DFT results

Task: estimate the r2SCAN+rVV10 result for the reaction Si-O + H2O → Si-OH + H-O of one molecule with one Si-O bond in amorphous Si44O66 (SiOₓ, x = 1.5) (in the reactant complex for cleavage of one typical Si–O bond (length 1.64 Å, Si–O–Si angle 124°, Si center bound to 4 O, departing O to 2 Si)) (remark: the glass is a bond-switching model).
Answer: partial charge of the attacked silicon from Bader analysis 3.25 e, Bader charge q(O) of the leaving atom -1.64 e, Bader charge on the O atom of the molecule -1.28 e and atoms-in-molecules (AIM) net charge of the transferred hydrogen 0.63 e

Q: What does ωB97X-D3(BJ) give for gaseous CoCl(tmeda) (name: chloro(tetramethylethylenediamine)cobalt)?
A: The cobalt–chlorine distance is 2.166 Å, the shortest center-to-ligand Co-N distance is 2.106 Å, the maximum Co–N distance (central atom to ligand) is 2.192 Å, the minimum bond angle θ(Cl–Co–N) is 112 °, the largest ∠Cl–Co–N is 163 ° and the angle N-Co-N is 83 °.

Q: What does HSE give for F on O's site next to a vacancy of O in monoclinic HfO2 in P21/c (charge -2, spin 1/2, on the O site with 4 Hf at a mean 2.20 Å and the O site with 3 Hf at a mean 2.08 Å, about C1 symmetry, nucleus: Hf with 6 O at 2.13 to 2.32 Å, 3.17 Å from the atom with the most spin)?
A: The ∫(ρ↑ − ρ↓) dV over the atom's Voronoi cell is 0.184 electrons, the local s-channel spin population (PAW-sphere projection) is 0.003 electrons, the p-projected spin magnetization within the atom's PAW sphere is 0.004 electrons and the d-orbital spin population in the atom's PAW sphere is 0.105 electrons.

Task: estimate the ωB97M-V/SMD//B3LYP-D4 with 12 explicit outer waters result for [Cd(NH2OH)(OH)(H2O)4]⁺ in aqueous solution (octahedral, singlet, ligand bound by 1 amine N, protonated at O on N; ligand, in any protonation state: hydroxylamine).
Answer: net intrinsic atomic orbital charge of the outer-sphere water molecules 0.10 e

Q: What does r2SCAN+rVV10 give for wurtzite GaN with 4.17% B on the cation sublattice ((0001) film, in-plane biaxial strain 0%, a single quasi-random Ga46B2N48 configuration) (remark: not checked against measurements)?
A: The c-axis longitudinal acoustic velocity with piezoelectric stiffening is 8.29 km/s.

Q: What does a collision-limit estimate on ωB97M-V//PBE0-D3(BJ) with Lindemann falloff give for the gas-phase reaction Al(CH3CH(CH2)CH3)2(CH3) → Al(CH3CH(CH2)CH3)(CH3) + CH3CH(CH2)CH3 (remark: not checked against measurements)?
A: The log10 of an upper bound on the rate constant in s⁻¹ at 300 °C, in 100 Pa of N2 is -10.7.

Q: What does HSE06 ΔSCF on r2SCAN+rVV10 geometries give for an N atom (in H4NSi; bonded to 2 H and Si; accepting an H bond from N) of the adsorbed product of the step N-SiH2I* + NH3 → N-SiH2(NH2)* + HI (earlier: SiH2I2 binds at N-H and loses I as HI) on NH2/NH-terminated β-Si3N4(0001) with 6.0 NH2 nm⁻² and 6.0 NH nm⁻² (at a coverage of 0.67/nm²) (remark: its lab check passed, but had no case like this; the product may have lower forms)?
A: The N 1s binding energy (referenced to the vacuum level of the adsorbate-free surface, calibrated to one measured line) is 403.24 eV and the nitrogen 1s core-electron binding energy shift (ΔCEBE) from the same level in the substrate is 2.80 eV.

Task: estimate the PBE0-D3(BJ)/SMD//B3LYP-D4 result for Si-N bond breaking by H2O (H3PO4-assisted, aqueous, Si3N4 cluster model Si(NHSiH3)F2-NHSiH3) (explicit solvation by 3 further H2O, 1 mol dm⁻³ etchant, by an associative mechanism) (remark: this method missed its lab check).
Answer: Gibbs energy of the third reaction intermediate (adduct) minus the summed Gibbs energies of the individual reactants at 25 °C 11.8 kJ/mol, ΔG(TS4) vs. separated reactants (Si-O formation, 25 °C) 35.5 kJ/mol, G_rel of the 4th intermediate (adduct, 25 °C, separated reactants as reference) -17.2 kJ/mol, free energy of intermediate 5 (adduct) at 25 °C with respect to the separated reactants -28.8 kJ/mol, Gibbs energy of the sixth transition state relative to the separated reactants (Si-O breaks and 3 H transfers, 25 °C) 35.6 kJ/mol and G_rel of intermediate 6 (adduct, 25 °C, zero at isolated reactants) 9.8 kJ/mol

Q: What does LAK with a full core hole on r2SCAN geometries give for an O atom (neighbours Zn at 1.95 Å (which has 4 O), Zn at 1.97 Å (4 O), In at 2.03 Å (6 O)) in amorphous In-Ga-Zn oxide (In:Ga:Zn = 1:3:6) (defect-free, quenched sample 4, 1 eV broadening, energy scale calibrated to ZnO's measured peak) (remark: such values missed their lab check; a learned potential made the glass)?
A: The onset energy of the oxygen K-edge NEXAFS spectrum at the 0.25 Mb level is 530.98 eV, the O K-edge XAS centroid (528–548 eV) is 538.84 eV, the 1st peak energy in O K-XANES (of 4 peaks) is 534.1 eV, the energy position of oxygen K-edge XANES peak 2 of 4 is 538.6 eV, the energy position of peak 3 of 4 in the O K-edge absorption spectrum is 541.0 eV and the 4th peak energy in O K-XANES (of 4 peaks) is 547.1 eV.

Task: estimate the RPBE//rev-vdW-DF2 result for AlCl(ads) on IrAl(110), mixed Al–Ir termination (1.02 nm² of surface per periodic cell) (remark: not checked against measurements).
Answer: integral adsorption energy per adsorbate at 1.0 nm⁻² (negative if bound) -2.98 eV, integral adsorption energy per adsorbate at 2.9 nm⁻² (negative if bound) -2.93 eV, integral adsorption energy per adsorbate at 3.9 nm⁻² (negative if bound) -2.93 eV, integral adsorption energy per adsorbate at 4.9 nm⁻² (negative if bound) -2.79 eV, integral adsorption energy per adsorbate at 5.9 nm⁻² (negative if bound) -2.72 eV and integral adsorption energy per adsorbate at 6.8 nm⁻² (negative if bound) -2.62 eV

Task: estimate the one-shot HSE06 on r2SCAN+rVV10 orbitals and geometries result for a free-standing (100) film of 6 cation layers cut from θ (C2/m) Al2O3 (indexed on a 11.8 × 2.9 × 5.6 Å cell, 2×1 cell, with 5 H2O taken up on each face per 33 Å² cell) (remark: the same calculation in r2SCAN+rVV10 missed its lab check).
Answer: surface energy per unit area (mean of both faces, relative to the crystal and free H2O at 0 K) -0.70 J m⁻² and average adsorption energy E_ads per H2O molecule, referenced to the clean slab (negative if favourable) -0.558 eV

Q: What does r²SCAN give for an In atom (bonded to 6 O; 3.89 Å from the defect) at interstitial H (charge -1; as a hydroxyl; nearest metals Zn at 2.5 Å, Ga at 2.6 Å, Zn at 2.6 Å, Zn at 2.6 Å and In at 2.7 Å) in amorphous In-Ga-Zn oxide (In:Ga:Zn = 3:1:2) (remark: such values missed their lab check, which had only other elements; a learned potential made the glass; it may ionize in a larger cell; metals trap two of the electrons, and in HSE06 such forms are almost never as stable as charge +1; includes a lasting rearrangement of the glass; the sign means little, as η is near 1)?
A: The C_Q (e²qQ/h) of ¹¹⁵In is 169 MHz and the quadrupole asymmetry parameter η is 0.98.

Task: estimate the scalar-relativistic MP2 result for an isolated neutral Rb–Pb atom pair (lowest electronic state found, unrestricted calculation) (remark: unlike r2SCAN's).
Answer: net unpaired electron count at an internuclear distance of 0.6 Å 3

Task: estimate the PBEsol ΔSCF on r2SCAN+rVV10 geometries result for a Cl atom (in Cl2HSi; bonded to Si; one of 2 alike) of reacted SiHCl3 (split into Cl2HSi (on Ni) and Cl (on Al and Ni)) on bare NiAl(110) (coverage 1.08 per nm²) (remark: its lab check passed, but had no case like this; other products may be lower).
Answer: Cl 2p3/2 core-level binding energy relative to EF (calibrated against one experimental peak) 199.15 eV

Task: estimate the TASK on r2SCAN geometries result for ZnO (P63mc) with Mo on 6.25% of the Zn sites (2.6×10²¹ cm⁻³) (periodic array of neutral dopants, at the undoped r2SCAN lattice, no spin-orbit coupling) (remark: not checked against measurements; dopant states pin the Fermi level, so the carrier count is an estimate).
Answer: net magnetic moment per dopant 3.34 μB, site-projected magnetic moment of Mo 2.66 μB and spin moment on the atoms adjacent to Mo 0.07 μB

Task: estimate the ωB97M-V//ωB97X-D3(BJ) result for loss of Cl⁺ from gas-phase InCl2(NC4H8)⁺ leaving neutral InCl(NC4H8) (ligand: pyrrolidino) (remark: not checked against measurements; the ion is at best metastable).
Answer: dissociation energy D_0 8.91 eV

Task: estimate the r2SCAN ΔSCF on r2SCAN+rVV10 geometries result for a Cl atom (bonded to Hf) of intact adsorbed HfCl4 on clean (111) surface of iridium (at a coverage of 0.98/nm²) (remark: not checked against measurements; a charge-transfer final state, so the main line may lie higher).
Answer: Cl 2p3/2 binding energy shift relative to Cl bonded to Hf in gas-phase HfCl4 (work function of the adsorbate-free surface added) -2.39 eV and core-hole screening part of the Cl 2p3/2 CLS relative to Cl bonded to Hf in an isolated HfCl4 molecule, with the pre-adsorption surface work function added to the binding energy -1.90 eV

Task: estimate the LAK on r2SCAN geometries result for an In atom (bonded to 5 O at 2.06 to 2.26 Å) in low-density non-crystalline InGaZnO4 (mass density 4.75 g/cm³) (non-defective cell, melt-quench realization 6) (remark: such values missed their lab check, which had only other elements; a learned potential made the glass).
Answer: C_Q (e²qQ/h) of ¹¹⁵In 313 MHz

Task: estimate the harmonic transition-state theory on r2SCAN+rVV10//rev-vdW-DF2 result for splitting of chemisorbed AlF2I into adsorbed AlFI and a fluorine adatom on Al-terminated Al3Ta(110) (remark: the same calculation in rev-vdW-DF2 missed its lab check on barriers).
Answer: 200 °C forward rate constant, log10(k/s⁻¹) 4.0, 300 °C forward rate constant, log10(k/s⁻¹) 5.6, 400 °C forward rate constant, log10(k/s⁻¹) 6.7, log₁₀(k_−1/s⁻¹), reverse step, per site with θ = 1 for each reacting adsorbate, T = 300 °C 12.8 and log10 of the reactive uptake coefficient per gas-surface collision at T = 300 °C 0.0

Task: estimate the rev-vdW-DF2 result for the carbon-depositing step CNH* → NH* + C* on the (110) face of molybdenum.
Answer: C-N bond length in the transition state (breaking bond) 1.84 Å, TS imaginary mode frequency with a frozen slab (absolute value) 536 1/cm, net Bader charge on the adsorbate in the activated complex -1.53 e and change in forward activation energy on including zero-point energy -0.06 eV

Q: What does DFT-LDA give for antipolar orthorhombic (Pbca) ZrO2 with Al on 6.25% of the cation sites and compensating vacancies on 1.56% of the O sites (clamped to the polar phase's (001) plane at 0% biaxial strain, in its own lowest orientation, one quasi-random Zr30Al2O63 cell) (remark: not checked against measurements)?
A: The smallest pseudocubic lattice constant is 4.978 Å, the intermediate pseudocubic lattice parameter is 5.000 Å and the pseudocubic long-axis length is 5.190 Å.

Q: What does RPBE give for H2S adsorbed on the clean Nb(110) surface (coverage 0.81 per nm², reacted: split into S (on Nb) and 2 × H (on Nb), 2 S-H bonds opened) (remark: the same calculation in r2SCAN+rVV10 missed its lab check; other products may be lower)?
A: The reactive adsorption energy E_ads vs. gas-phase adsorbate (more negative = stronger binding) is -4.62 eV.

Q: What does HSE give for interstitial C near the interface of SiO2 on the polar faces of 4H-SiC (6.1 Å into the 4H-SiC from interface 2, the C face, (000-1), of 4H-SiC against SiO2, bonded to 1 C + 2 Si at charge +2, bonded to 4 Si at charge -2) (remark: one site in one model; shallow levels aren't counted; a lower state of another sort isn't counted; the defect moves or rebonds away from this site)?
A: The stable charge state at the VBM of 4H-SiC is 2 e and the thermodynamically stable charge state with the Fermi level at the 4H-SiC CBM is -2 e.

Task: estimate the r2SCAN+rVV10 result for the reaction Si-O + H2O → Si-OH + H-O of one molecule with one Si-O bond in P-doped silica glass (PSG, atomic P/Si = 1/8, Si32P4O74 supercell) (one site chosen for a low-lying TS, d(Si–O) = 1.62 Å, ∠Si–O–Si = 132°, 4 O on the attacked Si, 2 Si on the leaving O) (remark: barely checked against measurements; the glass is a bond-switching model; probably about 0.2 eV too low, to judge by coupled cluster on molecules).
Answer: energy of the activated complex relative to the free gas and the bare glass 0.20 eV and barrier to reaction from the molecule's energetically most favourable state beside the bond 0.83 eV